DFT results

Co3Ge2 (11-20) surface (space group P-6m2, no. 187), 7.7 Å slab / DFT (PBE) / net magnetization 0.46 Bohr magnetons per atom